Calculated properties

orthorhombic KNaLiP$_{7}$ (P2$_{1}$2$_{1}$2$_{1}$), temperature: 300 / Boltzmann equation in PET-MAD, on a structure that the potential relaxed and DFT didn't / proportion of lattice thermal conductivity due to interband phonon tunnelling at 300 K (Boltzmann transport, machine-learned interatomic potential): 47.00 % / four-phonon scattering rate normalized to the total rate for heat-carrying phonons at 300 K (BTE with MLP force constants): 16.0 % / MFP below which phonons contribute 50% of κ$_{lat}$ at 300 K (ML potential, BTE): 5.4 nm / lattice thermal conductivity along the a axis at 300 K from the Boltzmann transport equation with a machine learning interatomic potential: 0.27 W/mK / phononic thermal conductivity κ$_{ph}$ parallel to the crystallographic b axis at 300 K from the BTE with a machine learning potential (MLP): 0.44 W/mK / lattice thermal conductivity κ$_{L}$ in the c direction at 300 K from the phonon BTE with a machine learning interatomic potential: 0.40 W/mK